- RbSc$_{3}$Te$_{5}$ (space group C2/m): hybrid DFT (HSE06) calculated smallest valence-to-conduction band separation at the same k-point 1.23 eV, calculated E$_{g}$ (with SOC) 0.81 eV
- BiLiSr$_{4}$Te$_{3}$ (space group P$\bar{3}$m1): r²SCAN+rVV10 E$_{f}$ -1.69 eV atom⁻¹
- CdCu$_{4}$Tm (space group F$\bar{4}$3m): DFT (r2SCAN) A({100})/A$_{total}$ from the Wulff construction 4 %
- AlBe$_{2}$CuTe$_{4}$ (space group I$\bar{4}$): r²SCAN+rVV10 total magnetic moment per atom 0.00 Bohr magnetons per atom
- CoNiSb$_{2}$Ti$_{2}$ (112) (space group P$\bar{4}$m2), spin-restricted: DFT (r2SCAN) E$_{vac}$ − E$_{F}$ 4.34 eV
- Br$_{2}$Cl$_{2}$Cs$_{2}$Mg (space group I4/mmm): DFT (r2SCAN) volume 35.1 Å3/atom
- Li3Zn2Al7Sb4Te8 (space group P1): r²SCAN+rVV10 volume 29.1 Å3/atom
- Ca6MgCu22 (space group R3m): DFT (r2SCAN) density 6.09 g cm⁻³, energy relative to competing phases 42 meV/atom, cohesive energy per atom 3.52 eV atom⁻¹, total density of states (TDOS) at E$_{F}$ 0.35 per eV per atom
- Nb$_{2}$O$_{10}$Sr$_{5}$ (space group P1): hybrid DFT (HSE06) calculated bandgap energy 4.23 eV
- BaBi$_{2}$O$_{4}$ (space group C2/c): r²SCAN+U shear modulus G 11 GPa, modulus of elasticity 27 GPa
- La$_{7}$Mn$_{5}$O$_{24}$Os$_{4}$ (space group P1): DFT (r2SCAN) density 7.90 g cm⁻³, energy relative to competing phases 135 meV/atom, cohesive energy per atom 6.11 eV atom⁻¹
- AlRu$_{2}$Ti (space group P4/mmm): DFT (r2SCAN) calculated bandgap energy 0.00 eV